DFT results

At the rSCAN level, tetragonal Mn3PtN [P-4m2] (remark: doubtful: it includes the strain energy of another functional's geometry) shows a ΔEf of -0.63 eV/atom.

Measurements on CoAl (Pm-3m) find a formation enthalpy of -108 kJ/mol. According to MACE-MPA-0 (machine-learned potential), trigonal CoAl (cobalt aluminide) [P3m1] has a ΔEf of -0.07 eV/atom.

According to rev-vdW-DF2, trigonal GeSc4Te7 [P-3m1] has a ΔEf of -1.00 eV/atom.

At the DFT (r2SCAN) level, GaInP2 [P3m1] shows a ΔEf of -0.40 eV/atom.

According to DFT (PBEsol), Co3GaN [Pm-3m] has a ΔEf of -0.27 eV/atom.

According to PET-OMat-S (machine-learned potential), hexagonal PdPtP [P-62m] has a ΔEf of -0.39 eV/atom.

As measured, CaF2 (Fm-3m) has a formation enthalpy of -1228 kJ/mol, or -4.2425 eV/atom (fluorite, 298.15 K). According to PBE+D3(BJ), cubic calcium fluoride has a ΔEf of -4.00 eV/atom.

According to DFT-LDA, CdCrTe2 [R3m] (remark: doubtful: it includes the strain energy of another functional's geometry) has a ΔEf of 0.13 eV/atom.